DFT results

formula; system; functional; mean Z* of Gd [e]; mean Z* of Zr [e]; mean Z* of O [e]
O-deficient, Gd-doped monoclinic ZrO2 (P21/c), 12.5% of cation sites holding Gd and 3.12% of O sites empty for charge neutrality; clamped to the polar phase's (001) plane at +2% biaxial strain, in its own lowest orientation, one quasi-random Zr28Gd4O62 cell; r2SCAN+rVV10; 4.00; 5.24; -2.62